Simulation summary

PBEsol run on Ni5Au (space group P4/mmm) finished: single-crystal elastic constant C13 = 186.0 GPa, single-crystal elastic constant C33 = 240.0 GPa, single-crystal elastic constant C44 = 114.4 GPa, maximum local spin moment = 0.665 μB, Poisson's ratio from the Hill-averaged bulk and shear moduli = 0.337, longitudinal sound speed in the polycrystalline material = 5.205 km/s
r2SCAN+D3(BJ) run on Sc3GaC (space group P63/mmc) finished: volume = 17.7 A^3/atom
PBEsol+D3 run on HgB2C8N8 (space group P-3m1), +1.5% biaxial strain in the (0001) plane finished: calculated bandgap = 4.67 eV
HSEsol run on Ba2RuInO6 (space group Fm-3m) (remark: not the ground state) finished: m_e* = 1.44 m_0